## rhombohedral BaZr4S8 (R-3m)
r2SCAN+rVV10 results
main component Vzz of the EFG tensor at Ba: -9.36 ×10²¹ V/m²
(Vxx − Vyy)/Vzz at the Ba site: 0.00
Ba quadrupolar coupling constant CQ (absolute value): 53.4 MHz
highest Ba NQR frequency: 26.7 MHz

## orthorhombic CsNaAg2Cl4 (I222)
r2SCAN+rVV10 results
main component Vzz of the EFG tensor at Cs: 2.22 ×10²¹ V/m²
(Vxx − Vyy)/Vzz at the Cs site: 0.80
Cs quadrupolar coupling constant CQ (absolute value): 0.184 MHz
highest Cs NQR frequency: 0.037 MHz
main component Vzz of the EFG tensor at Na: -0.21 ×10²¹ V/m²
(Vxx − Vyy)/Vzz at the Na site: 0.35